β-SiC, Si-site Nb; DD-RSH-CAM; Nb–C nearest-neighbour bond length for charge +1: 2.01 Å; distance of the Nb atom from the lattice site, charge +1: 0.01 Å